compound	case	theory	remark	(+2/+1) charge transition level above the VBM [eV]	(+1/0) charge transition level above the VBM [eV]	(0/−1) charge transition level above the VBM [eV]	(+2/0) charge transition level above the VBM [eV]
amorphous O63.64Zr18.18Al18.18	oxygen-site sulfur, avg. over sites	DFT (r2SCAN)	the same calculation in HSE06 failed its lab check; a learned potential made the glass	1.72	0.83	3.73	1.27